| Crystal | Symmetry | Case | Functional | Remark | Result |
|---|---|---|---|---|---|
| TaTe8Zr3 | R-3m, #166 | - | optPBE-vdW | - | density of states N(E) averaged over approximately EF ± 0.4 eV 0.449 states/eV per atom |
| CdSn3Te4 | P4/mmm, #123 | - | HISS | doubtful | density of states N(E) averaged over approximately EF ± 0.4 eV 0.092 states/eV per atom |
| Co5Ta5TiW | Cm, #8 | - | EAM (force field) | not the ground state | aggregate shear-wave velocity VS 1.614 km s⁻¹; Debye temperature from elastic wave velocities 221.4 K |
| (110) AlIr2SbTa2 surface | I-42d, #122 | 6.4 Å film | HSE06 hybrid DFT | - | WF 4.4 eV |